reaction chd* → cyclo[CH2CHCHCHCHCH]* + H* on Mo(110) precovered with 1.7 C6H6 per nm², 1.75 nm² cell, chd: 1,3-cyclohexadiene by r2SCAN+rVV10//rev-vdW-DF2 (remark: the same calculation in rev-vdW-DF2 missed its lab check on clean surfaces' barriers; the clean surface's cell may differ in width) → transition-state energy relative to that on the clean surface, both referenced to the gas phase 0.24 eV